MACE-MPA-0+D3(BJ) (machine-learned potential) predicts that the neutral gallium vacancy (V_Ga) (site 1 of 3) in trigonal ordered In0.25Ga0.75S (space group P3m1, no. 156) (32-atom supercell, referenced to the pure elements) has an E_f of 3.0 eV. GGA-PBE predicts that the neutral zinc vacancy (V_Zn) (site 3 of 5) in trigonal Zn5CdO6 (space group P3m1, no. 156) (36-atom supercell, referenced to the pure elements) has an E_f of 5.5 eV. r2SCAN+rVV10 predicts that a neutral oxygen self-interstitial (O_i) in hausmannite (manganomanganic oxide) (O-rich environment, 28 atoms per supercell) (remark: not the ground state; doubtful: it includes the strain energy of another functional's geometry) has an E_f of 0.2 eV. SevenNet-l3i5 (machine-learned potential) predicts that a neutral interstitial oxygen atom (O_i) in monoclinic AlGa4InN6 (space group Cm, no. 8) (36-atom supercell, referenced to the pure elements) (remark: doubtful) has an E_f of 1.2 eV. GGA-PBE gives a neutral interstitial lithium atom (Li_i) in tetragonal MgO (magnesium monoxide) (space group I4/mmm, no. 139) (biaxially strained by -1.2% in the (001) plane, supercell of 32 atoms, magnesium-rich) an E_f of 5.4 eV. SevenNet-0 (machine-learned potential) gives the neutral oxygen vacancy (V_O) (next to 1 Ge) in tetragonal ordered ZrGe0.5Si0.5O4 (space group I-4, no. 82) (24-atom supercell, referenced to the pure elements) an E_f of 3.7 eV. GGA-PBEsol predicts that a neutral fluorine self-interstitial (F_i) in rutile nickelous fluoride (space group P42/mnm, no. 136) (Ni-rich environment, 24 atoms per supercell) has an E_f of 3.2 eV. rev-vdW-DF2 gives a neutral palladium self-interstitial (Pd_i) in rhombohedral PtPdTe2 (space group R3m, no. 160) (28-atom supercell, referenced to the pure elements) an E_f of 0.0 eV. SevenNet-l3i5 (machine-learned potential) gives a neutral Pb interstitial in PbSiGe2 (space group P-4m2) (32-atom cell, from the pure elements) (remark: doubtful: the cells may differ in a second way, such as a distortion that only some of them made, so their differences needn't come from the stated change) an E_f of 1.9 eV. GGA-PBE gives the neutral germanium vacancy (V_Ge) in orthorhombic Ge2N2O (space group Cmc21, no. 36) (30-atom supercell, referenced to the pure elements) an E_f of 9.5 eV. GGA-PBE gives a neutral Se vacancy (site 3 of 7) in W3MoSe7Te (space group Cm) (24-atom cell, from the pure elements) (remark: doubtful: it includes the strain energy of another functional's geometry) an E_f of 3.3 eV. optB86b-vdW predicts that the neutral potassium vacancy (V_K) (8-fold site) in orthorhombic K2PO3F (dipotassium fluorophosphate) (space group Pnma, no. 62) (28-atom supercell, referenced to the pure elements) (remark: doubtful: it includes the strain energy of another functional's geometry) has an E_f of 5.0 eV. MACE-MPA-0 (machine-learned potential) predicts that the neutral sodium vacancy (V_Na) (4-fold site) in orthorhombic Na2S (sodium monosulfide) (space group Pnma, no. 62) (S-rich environment, 24 atoms per supercell) has an E_f of 0.4 eV. r2SCAN+D3(BJ) gives a neutral Mg vacancy in NaMgAs (space group P4/nmm) (48-atom cell, from the pure elements) (remark: doubtful: it includes the strain energy of another functional's geometry) an E_f of 3.6 eV. r²SCAN gives the neutral aluminum vacancy (V_Al) in trigonal AlNbHfC (space group P-3m1, no. 164) (32-atom supercell, referenced to the pure elements) an E_f of 3.3 eV. PET-OMat-S (machine-learned potential) gives the neutral niobium vacancy (Vac_Nb) in tetragonal VNb2CN2 (space group I4/mmm, no. 139) (30-atom supercell, referenced to the pure elements) an E_f of 1.6 eV. GGA-PBE predicts that a neutral O vacancy (site 2 of 3) in TiSn3O8 (space group C222) (36-atom cell, from the pure elements) has an E_f of 3.7 eV. MACE-MPA-0 (machine-learned potential) predicts that the neutral oxygen vacancy (V_O) (site 22 of 24) in triclinic Ti5La4Te3O24 (space group P1, no. 1) (36-atom supercell, referenced to the pure elements) has an E_f of 2.3 eV. r²SCAN gives the neutral silicon vacancy (V_Si) (site 2 of 4) in orthorhombic NbTiSi4 (space group Amm2, no. 38) (30-atom supercell, referenced to the pure elements) an E_f of -0.4 eV. LDA gives the neutral aluminum vacancy (V_Al) (next to 4 As) in monoclinic ordered Al0.5Ga0.5P0.25As0.75 (space group Pm, no. 6) (32-atom supercell, referenced to the pure elements) (remark: doubtful: it includes the strain energy of another functional's geometry) an E_f of 4.2 eV. GGA-PBE gives a neutral O vacancy (3-fold site) in InGaAl2O6 (space group R3) (40-atom cell, from the pure elements) (remark: doubtful: it includes the strain energy of another functional's geometry) an E_f of 4.8 eV. revPBE gives a neutral Sc-on-Co antisite in ScZrCo4 (space group F-43m) (24-atom cell, from the pure elements) (remark: doubtful: it includes the strain energy of another functional's geometry) an E_f of 2.2 eV. GGA-PBE gives the neutral oxygen vacancy (V_O) (next to 6 Mg) in tetragonal GaMg6LiO8 (space group P4/mmm, no. 123) (32-atom supercell, referenced to the pure elements) an E_f of 6.7 eV. GGA-PBEsol gives the neutral copper vacancy (V_Cu) in rhombohedral Mn2FeCuO6 (space group R3, no. 146) (40-atom supercell, referenced to the pure elements) an E_f of 0.4 eV.